Simulation summary

* Al₄C₈SbTi₁₁ (space group Pm), closely spaced dopants: r2SCAN shortest distance between the two Sb atoms 3.095 Å
* S₆SbTa₃Te₅W₃ (space group Cm), pair in the middle configuration: r²SCAN+D3(BJ) shortest distance between the two Sb atoms 3.851 Å
* Pb₄SbSe₂Sn₄Te₅ (space group Cm), closely spaced dopants: r2SCAN shortest distance between the two Sb atoms 4.448 Å
* Cu₄Mg₂S₂SbSi₂Te₅ (space group P1), pair in the middle configuration: r2SCAN shortest distance between the two Sb atoms 4.188 Å
* Ge₂Ni₅S₈Sb (space group P-42m), pair in the middle configuration: r2SCAN shortest distance between the two Sb atoms 5.175 Å
* Ge₆SbSi₉ (space group P1), pair in the middle configuration: r2SCAN shortest distance between the two Sb atoms 3.868 Å